Computed values

- bare Cu(111) as against amorphous HfO<sub>2</sub> with 6.7 × 10¹⁴ OH/cm², initial uptake of (cyclopentadienyl)trimethoxohafnium after the inhibitor bis(dimethylamino)dimethylsilane (100 Pa; a layer with a one-molecule gap in each cell wherever it stays), precursor partial pressure 10 Pa: transition-state theory on optB88-vdW//r²SCAN+rVV10 (no better than guessing on published processes) (remark: r2SCAN+rVV10 missed its lab check on sticking probabilities; first steps on ideal surfaces, not a film's selectivity; one patch of a glass that a learned potential made; the limits are for a further step that takes 1 s or no time; this approach missed its lab check on selectivity; uptake on HfO2 may be too high) lower limit of log10 of the uptake-rate ratio Cu(111)/HfO<sub>2</sub> at 150 °C -6.0, lower limit of log10 of the uptake-rate ratio Cu(111)/HfO<sub>2</sub> at 250 °C -8.6, lower limit of log10 of the uptake-rate ratio Cu(111)/HfO<sub>2</sub> at 350 °C -10.5, upper bound of log_10(r_Cu(111)/r_HfO<sub>2</sub>), r = uptake rate, at 150 °C -4.4, upper bound of log_10(r_Cu(111)/r_HfO<sub>2</sub>), r = uptake rate, at 250 °C -5.1, upper bound of log_10(r_Cu(111)/r_HfO<sub>2</sub>), r = uptake rate, at 350 °C -5.5